Simulation summary

Task: estimate the optB88-vdW//rev-vdW-DF2 result for the conversion of adsorbed CH3C(C)C(CH)(CH3)O and adsorbed oxygen into adsorbed CH3C(C)C(C)(CH3)O and adsorbed OH on Ru(0001) (remark: the same calculation in rev-vdW-DF2 missed its lab check).
Answer: Ea relative to separately adsorbed reactants 1.53 eV

Task: estimate the B2GP-PLYP-D3(BJ)//ωB97X-D3(BJ) result for gaseous HfCp(OMe) (name: (cyclopentadienyl)(methoxo)hafnium) (remark: not checked against measurements).
Answer: vertical IE 6.10 eV and AIE 5.82 eV

Q: What does HSE06 give for an As dangling bond with mixed Al/Ga/In back bonds (one of each) near the As-terminated In0.5Ga0.5As(001)/Al2O3 interface (1.1 Å into the In0.5Ga0.5As from interface 1, the upper As-terminated (001) face of In0.5Ga0.5As against Al2O3, total charge 0, reaction: As• + H2 → As-H + H) (remark: one path at one site in one model; the released atom ends up bonded, not free; more than one step, with one saddle converged; not checked against measurements)?
A: The Ea,fwd is 0.80 eV and the activation energy for the reverse reaction, Ea,r is 1.09 eV.

Task: estimate the rev-vdW-DF2 result for CHNH2 adsorbed on Mo(110).
Answer: sum of net atomic Bader charges over the adsorbate -0.66 e, change in work function due to adsorption of one adsorbate per 1.12 nm² -0.64 eV and highest harmonic wavenumber of the adsorbate 3429 cm^-1

Q: What does B3LYP-D4/C-PCM give for the second transition state in the aqueous cleavage of the Si-O bond of Si(OH)3-OAl(OH)2(H2O) (a cluster model of a silicate of Al) by F⁻ (3 further explicit waters, etchant at 1 mol/L, associative path; at this point: Si-O breaks)?
A: The d(Si–O) for the bond to the leaving group is 2.272 Å and the imaginary frequency (absolute value) is 132 cm^-1.

Q: What does HSE06 on r2SCAN geometries give for a Ga atom (neighbours O at 1.87, 1.88, 1.91 and 1.93 Å; nearest metal In at 2.76 Å; 2.37 Å from the defect) at an O vacancy (charge +1; the missing O was bonded to 1 In, 2 Ga and 1 Zn; nearest metals In at 2.1 Å, Ga at 2.4 Å, Zn at 2.6 Å, Ga at 2.8 Å and Zn at 3.2 Å) in amorphous In-Ga-Zn oxide (In:Ga:Zn = 1:4:1) (remark: not checked against measurements; a learned potential made the glass; this method's Ga and In couplings were 30 to 70% too small in two measured radicals; the isotropic part lacks core polarization; this form is never the stable one in HSE06)?
A: The ⁶⁹Ga Fermi-contact hyperfine constant is 317 MHz, the smallest-magnitude principal value of the ⁶⁹Ga hyperfine tensor is 292 MHz, the intermediate-magnitude ⁶⁹Ga A-tensor principal component is 297 MHz and the largest-magnitude ⁶⁹Ga A-tensor principal component is 362 MHz.

Task: estimate the r2SCAN result for amorphous InGaZnO4 after uptake of one water molecule (molecular, or dissociative to give two OH) (at a site beside a void where it rests at charge 0 as two hydroxyls, with O bonded to Zn at 1.92 Å, In at 2.11 Å, Zn at 2.24 Å, and O bonded to Ga at 1.96 Å, Zn at 2.17 Å, Ga at 2.20 Å) (remark: a learned potential made the glass; not checked against measurements, and a related check on crystals missed; one site in one model).
Answer: energy of the dissociated state (two OH groups) relative to the molecular state -0.39 eV

Q: What does rev-vdW-DF2 give for scission of surface-bound CH3C(CH)N into surface-bound CH3CN and CH on Ni(111) (remark: not checked against measurements)?
A: The energy of reaction with all species adsorbed separately is -0.11 eV.

Q: What does ωB97M-V/C-PCM//B3LYP-D4 give for the aqueous oxidation of the Al-Sb bond of Al(OH)2(H2O)-SbH2 (a cluster model of AlSb) by H2O2 (3 further explicit waters, etchant at 1 mol/L, multistep oxidation) (remark: this method missed its lab check; the metal has fewer neighbors than in many solids, so may react far more easily than its film; the metal may hold too few waters; ωB97M-V's barriers on metals are below measured ones)?
A: The ΔG‡ at 25 °C (maximum rise in G from the reactants or any prior minimum) is 58.0 kJ mol⁻¹ and the log10 of the Eyring rate constant per bond (s⁻¹) at 25 °C and 1 M etchant is 2.6.

Q: What does ωB97X-D3(BJ) give for gaseous RuCpH⁻ (doublet, anion of: (cyclopentadienyl)hydridoruthenium) (remark: a ground state's spin is unsure)?
A: The Hirshfeld charge of the ruthenium atom is -0.04 e, the Hirshfeld partial charge on the cyclopentadienyl (Cp) ligand is -0.69 e, the Hirshfeld atomic charge of the terminal H on the Ru centre is -0.27 e, the net Hirshfeld spin population at the Ru site is 0.86, the Hirshfeld spin density on the cyclopentadienyl ligand is 0.11 and the Hirshfeld spin population ρ_spin of the single-atom H substituent on the central Ru is 0.02.

Q: What does RPBE//rev-vdW-DF2 give for dissociation of adsorbed CH2CH into CH2C* and H* on Al-terminated RuAl(100) (remark: not checked against measurements)?
A: The energy of reaction with all species adsorbed separately is 0.94 eV.

Task: estimate the PBE0-D3(BJ) result for gaseous In(NH2).
Answer: permanent dipole moment 0.14 D, orbital energy of the HOMO -6.47 eV, theoretical HOMO–LUMO gap 5.05 eV, zero-point vibrational energy (ZPVE) 59.6 kJ mol⁻¹, S⦵(298 K) 262 J/(mol K) and calculated harmonic wavenumber of the strongest IR absorption band 247 cm^-1

Task: estimate the harmonic transition-state theory on optB88-vdW//rev-vdW-DF2 result for the reaction iPr-amd* → CH3CH(CH3)NC(CH3)NC(CH3)CH3* + H* on Co/Si-terminated CoSi(100) (iPr-amd: N,N'-diisopropylacetamidinate) (remark: the same calculation in rev-vdW-DF2 missed its lab check on barriers).
Answer: log10 of the forward rate coefficient in s⁻¹ at 200 °C 3.4, log10 of the forward rate coefficient in s⁻¹ at 300 °C 5.0, log10 of the forward rate coefficient in s⁻¹ at 400 °C 6.1 and 300 °C reverse rate constant per site at unit coverages, log10(k/s⁻¹) 7.6

Q: What does PBEsol on HSE06 geometries give for F on O's site next to interstitial H in monoclinic ZrO2 (P21/c) (charge +1, spin 1/2, on the O site with 3 Zr at a mean 2.09 Å, about C1 symmetry, nucleus: Zr with 7 O at 2.05 to 2.25 Å, 3.34 Å from the atom with the most spin) (remark: this charge is never the stable one)?
A: The net unpaired spin inside the atomic Voronoi polyhedron is 0.037 electrons.

Task: estimate the r2SCAN+rVV10 result for the reaction Si-C + NH3 → Si-NH2 + H-C of one molecule with one Si-C bond in amorphous silicon oxycarbide with 9% C and no H (modelled as Si42C10O64) (at one 2.05 Å bond picked for a low transition state, with the attacked Si bonded to 2 O and 2 C, and the leaving C to 4 Si at angles of 100°, 101° and 113° to the bond, in the product) (remark: the glass is a bond-switching model).
Answer: net atomic charge on the attacked Si (Bader) 3.08 e, Bader charge on the leaving C atom -2.14 e, net atomic charge of the molecule's N from Bader analysis -1.61 e and atoms-in-molecules (AIM) net charge of the transferred hydrogen 0.06 e

Task: estimate the r2SCAN+rVV10 result for wurtzite GaN with Ti on 12.5% of the cation sites and compensating vacancies on 4.17% of the cation sites (stress-free, one quasi-random Ga40Ti6N48 cell, uniform polarization reversal through the layered hexagonal structure) (remark: this method missed its lab check; real films switch at far lower fields).
Answer: Ec,int from the path's maximum slope, forward direction 30.2 MV/cm and intrinsic Ec from the steepest slope of the path (backward) 27.6 MV/cm